Compound & Case & Theory & Remark & Rice-Wang change in work of separation per solute atom, solute at its most stable site on either fracture surface (negative if embrittling) [eV] & Change in the Griffith work of interfacial separation due to the solute (most stable site on either fracture surface) [J m-2] \\
\hline
Se impurity at the Σ9 (114)[1-10] symmetric tilt grain boundary in body-centered cubic Mo & 1 solute atom per 0.84 nm² & r2SCAN meta-GGA & only its sign was checked against measurements & -2.99 & -0.57 \\